PW91 gives RhIrO4 [Cmmm] an average DOS within approximately ±0.2 eV of the Fermi level of 0.545 states/eV per atom. PBE predicts that bct In has an average DOS within approximately ±0.2 eV of the Fermi level of 0.459 states/eV per atom and a mean carrier speed at the Fermi energy of 14.53 10⁵ m/s. PBE predicts that the (100) surface of IrCoGeSi [P21] (9.3 Å film) has an average DOS within approximately ±0.2 eV of the Fermi level of 0.831 states/eV per atom. LDA predicts that a Te(001) slab [Pm-3m] (film thickness 12.8 Å) has an average DOS within approximately ±0.2 eV of the Fermi level of 0.572 states/eV per atom. PBE predicts that a SnPd2Li(110) slab [Fm-3m] (film thickness 9.0 Å) (remark: doubtful) has an average DOS within approximately ±0.2 eV of the Fermi level of 0.341 states/eV per atom. r2SCAN predicts that ordered Hf0.5Ti0.5C [P4/mmm] has an average DOS within approximately ±0.2 eV of the Fermi level of 0.125 states/eV per atom. PBEsol gives a Mo3Nb2(100) slab [C2/m] (film thickness 19.4 Å) an average DOS within approximately ±0.2 eV of the Fermi level of 0.629 states/eV per atom. rev-vdW-DF2 gives a sheet of ScSbSeTe2 [R3m] (2 layers) (remark: doubtful) an average DOS within approximately ±0.2 eV of the Fermi level of 0.215 states/eV per atom. PW91 predicts that an InAg2(11-20) slab [R-3m] (film thickness 7.8 Å) has an average DOS within approximately ±0.2 eV of the Fermi level of 0.331 states/eV per atom. PBE predicts that L10 AgAu has an average DOS within approximately ±0.2 eV of the Fermi level of 0.246 states/eV per atom and a mean carrier speed at the Fermi energy of 11.47 10⁵ m/s. PBE gives a (11-20) film of SrGaAl (about 11 Å thick) an average DOS within approximately ±0.2 eV of the Fermi level of 0.893 states/eV per atom. PBEsol gives the (010) surface of VMo3 [Cmmm] (6.6 Å film) an average DOS within approximately ±0.2 eV of the Fermi level of 1.106 states/eV per atom.